Computed values

DFT (PBE) gives the Co2HfSi2(100) surface [I4/mmm] (3.7 Å slab) a work function of 4.5 eV. optB88-vdW predicts that the TiCrO4(100) surface [Cmmm] (9.6 Å slab) has a work function of 6.5 eV.